r²SCAN shifted to the HSE06 gap run on Ag2BeSnS4 (I-42m) finished: calculated blueshift of the absorption onset from the bandgap = 0.03 eV, direct absorption edge (α = 10 μm⁻¹) = 3.19 eV, α_direct at λ = 589 nm = 4.1 per μm, ideal solar cell efficiency η (thickness L = 0.5 μm, direct absorption) = 30.7 %
r²SCAN shifted to the HSE06 gap run on CuMg2GaSe4 (I-42m) finished: calculated blueshift of the absorption onset from the bandgap = 0.09 eV, direct absorption edge (α = 10 μm⁻¹) = 2.99 eV, α_direct at λ = 589 nm = 0.00 per μm, ideal solar cell efficiency η (thickness L = 0.5 μm, direct absorption) = 16.0 %